Computed values

- Pb$_{2}$ZrTiO$_{6}$ [No. 225]: mBJ electron effective mass 0.92 electron masses
- Cs2SnBr3I3 [R3m], +2% biaxial strain in the (11-20) plane, other dimensions held: DFT (r2SCAN) electron effective mass 0.36 electron masses